Simulation summary

Hg4Se3Te (P3m1) | Stillinger-Weber (force field) | G_Hill: 16.83 GPa | Hill Young's modulus E_H: 45.21 GPa | single-crystal elastic constant C11: 70.48 GPa | single-crystal elastic constant C12: 37.69 GPa | single-crystal elastic constant C13: 34.94 GPa | single-crystal elastic constant C33: 76.87 GPa
Ga7PSb6 (R3m) | r2SCAN | near-Fermi-level density of states (DOS, window half-width ≈ 0.4 eV): 0.030 states/eV per atom
intermetallic AgIn (P4/mmm) | PBE | volume: 21.3 A^3/atom
intermetallic HgIn (R-3m), biaxial ε_∥ = +1.2%, (0001) plane | PET-OMAD-S (machine-learned potential) (remark: without LO-TO splitting) | top zone-centre optical mode: 130 1/cm
gallium scandium oxide (GaScO3) (R3) | MACE-MPA-0 (machine-learned potential) (remark: without LO-TO splitting) | top zone-centre optical mode: 626 1/cm
zirconium titanium silicide (ZrTiSi2) (Pmc21), +0.5% [001] uniaxial strain | PBE | calculated band gap: 0.00 eV
lanthanum yttrium aluminum oxide (LaYAl2O6) (I-42m), (001) biaxial strain, ε_∥ = -3%, ε_⊥ = 0 | PBE | mean nearest-neighbour distance: 1.980 angstrom | shortest bond length from O to its first coordination sphere: 1.867 angstrom | maximum first-shell bond length around oxygen: 1.904 angstrom
Mg4ZnSe5 (I4/m) | PBE (remark: without LO-TO splitting) | top zone-centre optical mode: 223 1/cm